Simulation summary

DFT (r2SCAN) gives tetragonal ScCu2Al2 (I4/mmm) a mean Sc Bader volume of 12.3 Å^3, a mean Cu Bader volume of 23.0 Å^3 and a mean Al Bader volume of 10.6 Å^3. DFT (r2SCAN) predicts that Sc4Ni3Ir (Pmmm) has a mean Sc Bader volume of 10.5 Å^3, a mean Ni Bader volume of 20.0 Å^3 and a mean Ir Bader volume of 25.3 Å^3. r2SCAN+U gives monoclinic Na3Tl2NiO6 (C2/m) a mean Na Bader volume of 8.0 Å^3, a mean Tl Bader volume of 15.8 Å^3, a mean Ni Bader volume of 8.1 Å^3 and a mean O Bader volume of 13.9 Å^3. r2SCAN+rVV10 gives Y8SiBi5 (I-4) a mean Y Bader volume of 18.5 Å^3, a mean Si Bader volume of 36.8 Å^3 and a mean Bi Bader volume of 42.5 Å^3. r2SCAN+rVV10 gives triclinic YbS2Cl2 (P-1) a mean Yb Bader volume of 15.5 Å^3, a mean S Bader volume of 24.7 Å^3 and a mean Cl Bader volume of 28.5 Å^3. r2SCAN+rVV10 predicts that CsNiNpSe3 (P21/m) has a mean Cs Bader volume of 37.2 Å^3, a mean Ni Bader volume of 13.8 Å^3, a mean Np Bader volume of 20.9 Å^3 and a mean Se Bader volume of 34.6 Å^3. r2SCAN+rVV10 gives Sr2YS3 (Fddd) a mean Sr Bader volume of 18.4 Å^3, a mean Y Bader volume of 15.6 Å^3 and a mean S Bader volume of 31.6 Å^3. DFT (r2SCAN) gives tetragonal NbW (P4/nmm) a mean Nb Bader volume of 15.1 Å^3 and a mean W Bader volume of 18.4 Å^3.